1. UTa2O8 [C2/m]: r2SCAN shifted to the HSE06 gap onset of direct absorption at 1 per μm 4.06 eV, theoretical onset above band gap 0.04 eV, onset of direct absorption at 10 per μm 4.30 eV, direct absorption at 589 nm 0.00 per μm, efficiency of an ideal solar cell 0.5 μm thick by direct absorption 0.0 %
2. Ti2MnBa3O9 [P63mc, #186]: r2SCAN+U shifted to the HSE06 gap onset of direct absorption at 1 per μm 3.89 eV, theoretical onset above band gap 0.22 eV, onset of direct absorption at 10 per μm 4.17 eV, direct absorption at 589 nm 0.00 per μm, efficiency of an ideal solar cell 0.5 μm thick by direct absorption 0.1 %
3. LiSrTa2O6(OH) [Ama2]: r2SCAN shifted to the HSE06 gap onset of direct absorption at 1 per μm 4.67 eV, theoretical onset above band gap 0.78 eV, onset of direct absorption at 10 per μm 5.05 eV, direct absorption at 589 nm 0.00 per μm, efficiency of an ideal solar cell 0.5 μm thick by direct absorption 0.0 %
4. La2Ti2SiO9 [C2/m]: r2SCAN shifted to the HSE06 gap onset of direct absorption at 1 per μm 4.50 eV, theoretical onset above band gap 0.24 eV, onset of direct absorption at 10 per μm 4.86 eV, direct absorption at 589 nm 0.00 per μm, efficiency of an ideal solar cell 0.5 μm thick by direct absorption 0.0 %
5. C14H14N2O4 [P-1, #2]: r2SCAN+rVV10 shifted to the HSE06 gap onset of direct absorption at 1 per μm 4.37 eV, theoretical onset above band gap 0.07 eV, onset of direct absorption at 10 per μm 4.74 eV, direct absorption at 589 nm 0.00 per μm, efficiency of an ideal solar cell 0.5 μm thick by direct absorption 0.0 %
6. PbCa2SrBr8 [P2/m, #10]: r2SCAN+rVV10 shifted to the HSE06 gap onset of direct absorption at 1 per μm 4.71 eV, theoretical onset above band gap 0.03 eV, onset of direct absorption at 10 per μm 4.90 eV, direct absorption at 589 nm 0.00 per μm, efficiency of an ideal solar cell 0.5 μm thick by direct absorption 0.0 %
7. NH4FePO4·H2O [Pc, #7]: r2SCAN+U+rVV10 shifted to the HSE06 gap onset of direct absorption at 1 per μm 4.25 eV, theoretical onset above band gap 0.19 eV, onset of direct absorption at 10 per μm 7.30 eV, direct absorption at 589 nm 0.00 per μm, efficiency of an ideal solar cell 0.5 μm thick by direct absorption 0.0 %
8. AgTlSeO4 [I-4, #82]: r2SCAN shifted to the HSE06 gap onset of direct absorption at 1 per μm 4.32 eV, theoretical onset above band gap 0.36 eV, onset of direct absorption at 10 per μm 4.33 eV, direct absorption at 589 nm 0.00 per μm, efficiency of an ideal solar cell 0.5 μm thick by direct absorption 0.0 %
9. Ga2Na2GeO6 [C2/m, #12]: r2SCAN shifted to the HSE06 gap onset of direct absorption at 1 per μm 5.64 eV, theoretical onset above band gap 0.49 eV, onset of direct absorption at 10 per μm 6.14 eV, direct absorption at 589 nm 0.00 per μm, efficiency of an ideal solar cell 0.5 μm thick by direct absorption 0.0 %
10. Na8OBr3Cl3 [R-3m, #166]: r2SCAN+rVV10 shifted to the HSE06 gap onset of direct absorption at 1 per μm 4.04 eV, theoretical onset above band gap 0.26 eV, onset of direct absorption at 10 per μm 5.81 eV, direct absorption at 589 nm 0.00 per μm, efficiency of an ideal solar cell 0.5 μm thick by direct absorption 0.1 %
11. C11H14Cl3NO6 [P21]: r2SCAN+rVV10 shifted to the HSE06 gap onset of direct absorption at 1 per μm 5.55 eV, theoretical onset above band gap 0.06 eV, onset of direct absorption at 10 per μm 5.95 eV, direct absorption at 589 nm 0.00 per μm, efficiency of an ideal solar cell 0.5 μm thick by direct absorption 0.0 %
12. InPO4 [I41/amd, #141]: r2SCAN shifted to the HSE06 gap onset of direct absorption at 1 per μm 6.35 eV, theoretical onset above band gap 1.21 eV, onset of direct absorption at 10 per μm 6.77 eV, direct absorption at 589 nm 0.00 per μm, efficiency of an ideal solar cell 0.5 μm thick by direct absorption 0.0 %